Computed values

a-In–Ga–Zn–O with cation ratio In:Ga:Zn = 3:2:1, Zn atom (bonded to 6 O; to 4 O without the defect; 2.52 Å from the defect) at interstitial H (charge -1; as a hydroxyl; nearest metals Ga at 2.3 Å, Zn at 2.5 Å, Ga at 2.6 Å, In at 2.8 Å and In at 2.8 Å) by r2SCAN meta-GGA (remark: such values missed their lab check; a learned potential made the glass; metals trap two of the electrons, and in HSE06 such forms are almost never as stable as charge +1; includes a lasting rearrangement of the glass) => zinc-67 quadrupolar coupling C_Q -23.1 MHz, electric-field-gradient (EFG) asymmetry η 0.17
gas-phase dissociation Nb(NtBu)Br3⁻ → Nb(NtBu)Br2 + Br⁻ by ωB97M-V//ωB97X-D3(BJ) (remark: not checked against measurements) => reaction energy for dissociation at 0 K 2.54 eV
h-BN (monolayer, free-standing), defect: Pt_N by HSE06 hybrid DFT (remark: such sites, shapes and spins missed their lab check) => total magnetic moment (spin only) in charge state -1 0.0 Bohr magnetons, separation between the Pt atom and its closest neighbour, B, for q = -1 2.03 angstrom, Bader charge on Pt (q = -1) -1.30 e
amorphous InGaZnO4 of low density (4.75 g/cm³), O atom (bonded to 2 In and 1 Zn; 2.85 Å from the defect) at an O vacancy (charge 0; the missing O was bonded to 1 In and 2 Zn; nearest metals In at 2.0 Å, Zn at 2.2 Å, Zn at 2.6 Å, Ga at 3.1 Å and Ga at 3.3 Å) by HSE06 on r2SCAN geometries (remark: such values missed their lab check; a learned potential made the glass; includes a lasting rearrangement of the glass) => oxygen-17 quadrupolar coupling C_Q 5.10 MHz
amorphous HfO2 surface with an OH density of 6.7 nm⁻², reaction O-H* + Hf(MeCp)2Me(OMe) → O-Hf(MeCp)2Me* + MeOH (Hf(MeCp)2Me(OMe) = methoxo(methyl)bis(methylcyclopentadienyl)hafnium) at a full inhibitor layer of bis(dimethylamino)dimethylsilane (bound by SiMe2(NMe2)2 + H* → SiC4H12N* + C2H7N; 1.7 per nm²), less one molecule per cell,, A = 1.19 nm² per cell by rev-vdW-DF2//r2SCAN+rVV10 (remark: not checked against measurements; one patch of a glass that a learned potential made) => transition-state energy relative to the separated reactants -0.11 eV, E_a from the adsorbed state 1.11 eV, transition-state destabilization by the inhibitor (positive if raised), inhibited minus uninhibited surface at their respective best sites 0.37 eV, reaction energy from the separated reactants to the separated products -0.03 eV
amorphous In-Zn oxide (In:Zn = 1:1), In atom (neighbours O at 2.07, 2.11, 2.12, 2.17 and 2.32 Å; nearest metal Zn at 3.05 Å; 4.99 Å from the defect) at an O vacancy (charge +1; the missing O was bonded to 2 In and 1 Zn; nearest metals In at 2.0 Å, Zn at 2.1 Å, In at 2.2 Å, In at 3.1 Å and In at 3.3 Å) by r2SCAN meta-GGA (remark: a learned potential made the glass; it may ionize in a larger cell; this form is never the stable one in HSE06) => s-channel spin population in the atom's projector augmented-wave sphere 0.002 electrons, p contribution to the atom's net spin in its projector augmented-wave (PAW) sphere 0.001 electrons, local d spin magnetization in the PAW sphere 0.001 electrons
gaseous TeS2, name: tellurium disulfide by binary-encounter-Bethe (BEB) theory on Hartree-Fock orbitals with an ωB97M-V threshold (remark: not checked against measurements) => 10 eV total electron ionisation (EI) cross-section 0.163 Å², 12 eV total electron ionisation (EI) cross-section 1.25 Å², 15 eV total electron ionisation (EI) cross-section 3.27 Å², 20 eV total electron ionisation (EI) cross-section 6.29 Å², 30 eV total electron ionisation (EI) cross-section 9.76 Å², 50 eV total electron ionisation (EI) cross-section 11.9 Å²
wz-AlN with a cation-site Sc concentration of 45.8%, zero stress, single Al26Sc22N48 SQS, monodomain state by DFT (PBEsol) (remark: uncertain, as one strain is very soft; functionals disagree widely) => 33 component of the piezoelectric strain tensor d 240.8 pm/V
wz-AlN:In,Lu with 8.33% In and 8.33% Lu as percentages of all cation sites, zero stress, one Al40In4Lu4N48 special quasirandom structure (SQS) by r2SCAN+rVV10 => average effective coordination number of N 3.8, mean bond length at N sites 1.920 angstrom
gaseous N2O, name: nitrous oxide by ωB97X-D3(BJ) => lowest N Hirshfeld atomic charge -0.08 e, most positive Hirshfeld charge on a single N atom 0.22 e, Hirshfeld charge q(O) -0.14 e
zinc-blende InAs, Li at an interstitial site (Li_i), charge +1, defect conc. 1E20 cm-3, w/o free-carrier scattering by PBEsol (partly with r2SCAN force constants) + T-matrix and Boltzmann transport (remark: the same calculation in r2SCAN missed its lab check on dopants that give free carriers; the defect's scattering is probably a little low; the host's gap nearly or wholly closes in this functional) => κ_ph at T = 200 K 26.0 W m-1 K-1, κ_ph at T = 400 K 12.0 W m-1 K-1, κ_ph at T = 600 K 7.48 W m-1 K-1
solid C4H11ClGe (SMILES [CH3][Ge]([CH3])([CH3])[CH2]Cl), molecular crystal, space group Pna21, 4 formula units per primitive cell, hypothetical packing copied from the Si analogue by rev-vdW-DF2 (remark: this method missed its lab check on differences between like compounds; this functional's sublimation energies depend on the pseudopotentials) => ΔE_sub (static, no vibrations) 60.3 kJ/mol, molar sublimation enthalpy Δ_subH_m(298 K) 55.1 kJ/mol, cohesive energy of the crystal relative to unrelaxed molecules 61.5 kJ/mol, negative of the monomer deformation energy in the crystal (−E_def) -1.3 kJ/mol
a-In–Ga–Zn–O with cation ratio In:Ga:Zn = 1:4:1, Ga atom (neighbours O at 1.79, 1.81 and 1.83 Å; nearest metal Ga at 2.92 Å; 1.91 Å from the defect) at an O vacancy (charge +1; the missing O was bonded to 2 Ga and 1 Zn; nearest metals Ga at 1.8 Å, Ga at 1.9 Å, Zn at 2.2 Å, Zn at 3.6 Å and Zn at 3.7 Å) by r2SCAN meta-GGA (remark: not checked against measurements; a learned potential made the glass; this method's Ga and In couplings were 30 to 70% too small in two measured radicals; the isotropic part lacks core polarization; this form is never the stable one in HSE06) => ⁶⁹Ga isotropic hyperfine coupling constant 546 MHz, principal ⁶⁹Ga hyperfine coupling constant of smallest magnitude 506 MHz, principal value of A(⁶⁹Ga) with the second-largest magnitude 511 MHz, ⁶⁹Ga hyperfine principal value (largest in magnitude) 623 MHz
single tungsten atom on free-standing graphene with a C monovacancy under a 4% biaxial tensile strain by HSE06+rVV10 on r2SCAN+rVV10 geometries (remark: the same calculation in r2SCAN+rVV10 missed its lab check) => adsorption energy at the most stable site, relative to the isolated atom (positive = bound) 9.61 eV, saddle-point energy for passing through, measured from the free-atom limit -7.15 eV, energy at the most stable site relative to an adatom on the pristine sheet -8.80 eV, transition-state energy of through-layer migration, adatom on the pristine layer as reference -6.35 eV
gas-phase dissociative electron attachment e⁻ + GeH3(tBu) → GeH3⁻ + tBu by r2SCAN-D4//ωB97X-D3(BJ) (remark: not checked against measurements) => thermochemical threshold E_th(0 K) 1.05 eV
an isolated pair of neutral Ar and Ge atoms, lowest electronic state found, positive if the Ge end is positive by scalar-relativistic r2SCAN => electric dipole moment μ(r = 1.8 Å) -3.82 D, electric dipole moment μ(r = 2 Å) -3.16 D, electric dipole moment μ(r = 2.2 Å) -2.51 D, electric dipole moment μ(r = 2.4 Å) -1.92 D, electric dipole moment μ(r = 2.6 Å) -1.43 D, electric dipole moment μ(r = 2.8 Å) -1.04 D
a-In–Ga–Zn–O with cation ratio In:Ga:Zn = 2:1:3, O atom (bonded to 1 In and 3 Zn at 1.92 to 2.18 Å), non-defective cell, melt-quench realization 2 by r2SCAN with semicore states (remark: such values missed their lab check; a learned potential made the glass; the sign means little, as η is near 1) => oxygen-17 quadrupolar coupling C_Q 3.02 MHz
bare Cu(111) slab, bis(ethylcyclopentadienyl)ruthenium adsorbed on a full inhibitor layer of butanethiol (bound by BuSH → C4H9S* + ½ H2; 6.1 per nm²), less one molecule per cell,, 1.48 nm² supercell, gas pressure 10 Pa by transition-state theory on optB88-vdW//r2SCAN+rVV10 (remark: not checked against measurements; with estimated vibrations) => lg θ_eq for molecular adsorption at 250 °C, with no reactions considered -5.3
bare Cu(111) versus methylated amorphous SiO2 (a model of SiOCH), with 2.8 Si-CH3 and 1.4 OH per nm², initial uptake of RuO4 after the inhibitor acetylacetone (enol) (100 Pa; a layer with a one-molecule gap in each cell wherever it stays), precursor partial pressure 10 Pa by transition-state theory on rev-vdW-DF2//r2SCAN+rVV10 (no better than guessing on published processes) (remark: this method missed its lab check on sticking probabilities; first steps on ideal surfaces, not a film's selectivity; one patch of a glass that a learned potential made; the slab may have a lower form; this approach missed its lab check on selectivity; uptake on Cu(111) may be too high; uptake on SiOCH may be too low) => decadic logarithm of the uptake rate ratio r(Cu(111))/r(SiOCH) at 150 °C 13.8, decadic logarithm of the uptake rate ratio r(Cu(111))/r(SiOCH) at 250 °C 11.9, decadic logarithm of the uptake rate ratio r(Cu(111))/r(SiOCH) at 350 °C 10.6
beta-Ga2O3 (C2/m, No. 12), Zn incorporated on the Ga sublattice (Zn_Ga), global-minimum configuration found for each charge state by HSEsol (remark: not checked against measurements) => ΔV_rel (q = -1, E_F = E_V) 3.8 Å³, defect relaxation volume in charge state -1 at E_F = E_CBM -3.3 Å³, rate of change of the formation energy with equibiaxial tensile strain in (001), charge -1, Fermi level at the top of the valence band -68 meV/%, linear coefficient of E_f(ε) for uniaxial stress in the [100] direction, ε > 0 in tension, charge state -1, ε_F at the VBM -15 meV/%
single-atom In on a suspended graphene sheet with a 4O-substituted divacancy rim by rev-vdW-DF2 on r2SCAN+rVV10 geometries (remark: the same calculation in r2SCAN+rVV10 missed its lab check) => adsorption energy at the most stable site, relative to the isolated atom (positive = bound) 1.17 eV, saddle-point energy for passing through, measured from the free-atom limit 1.81 eV, energy at the most stable site relative to an adatom on the pristine sheet -0.22 eV, transition-state energy of through-layer migration, adatom on the pristine layer as reference 2.75 eV
gas-phase electron-impact dissociative ionization e + GeHCl → GeH⁺ + Cl + 2e by PBE0-D3(BJ)//ωB97X-D3(BJ) (remark: not checked against measurements) => thermochemical threshold E_th(0 K) 11.88 eV
elementary step CH3C(CH2)(CH3)N* + * → CH3C(CH2)CH3* + N* on Mo(321) by harmonic transition-state theory on optB88-vdW//rev-vdW-DF2 (remark: the same calculation in rev-vdW-DF2 missed its lab check on barriers) => log10 of the forward rate constant in s⁻¹ at 200 °C 4.4, log10 of the forward rate constant in s⁻¹ at 300 °C 6.0, log10 of the forward rate constant in s⁻¹ at 400 °C 7.2, 300 °C reverse rate constant per site at unit coverages, log10(k/s⁻¹) 3.0
ordered Hf0.5Zr0.5O2 (Pc, No. 7), vacancy-C pair (Vac_O–C_O), polar orthorhombic phase, Hf and Zr in alternate (001) planes, charge +3, spin 1/2, on the O site with 1 Hf and 2 Zr at a mean 2.11 Å and the O site with 2 Hf and 1 Zr at a mean 2.11 Å, about C1 symmetry, nucleus: Zr with 7 O at 2.09 to 2.29 Å, 3.18 Å from the atom with the most spin by PBEsol on HSE06 geometries (remark: the isotropic part lacks core polarization) => Zr-91 spin-dipolar hyperfine constant A_dip (A∥ = A_iso + 2A_dip) -3.32 MHz